{"formula": "Hg₂Mg₃S₄Se", "sg": "#160", "case": "+4.5% shear strain between [11-20] and [0001]", "xc": "SCAN+rVV10", "harmonic average of the effective mass of holes over crystal directions [mₑ]": 0.323}
{"formula": "MgHf4N5", "sg": "I4/m", "xc": "r2SCAN meta-GGA", "a [Å]": 7.092, "c lattice constant [Å]": 4.470, "crystal density [g/cm^3]": 11.94, "average nearest-neighbor distance [Å]": 2.223, "shortest Mg–X distance (X in the first shell) [Å]": 2.222, "longest center-to-vertex distance in the Mg coordination polyhedron [Å]": 2.235}
{"formula": "TiRuAl5", "sg": "P4/mmm", "case": "-2% biaxial strain in the (001) plane", "xc": "rMS-RPBEl", "computed bandgap [eV]": 0.0}
{"formula": "PtNi₄Al₅", "sg": "#83", "xc": "WC+SOC", "computed bandgap [eV]": 0.0}
{"formula": "BaTi₂AlO₆", "sg": "#8", "xc": "HSE06 hybrid DFT", "computed bandgap [eV]": 1.8}
{"formula": "SrN₆", "sg": "#11", "xc": "HSE06 hybrid DFT", "computed smallest valence-to-conduction band gap at the same k-point [eV]": 5.167}
{"formula": "C₁₀H₆O₆", "sg": "#15", "case": "at 1.5 GPa", "xc": "HSE06+D3", "longest center-to-vertex distance in the H coordination polyhedron [Å]": 1.076, "volume strain εV [%]": -8.398}
{"formula": "RaSr₂PdO₅", "sg": "#71", "case": "+1.6% uniaxial strain along [010], other dimensions held", "xc": "v2-sregTM", "mean density of states in a window of roughly ±0.2 eV centred on EF [states/eV per atom]": 0.250}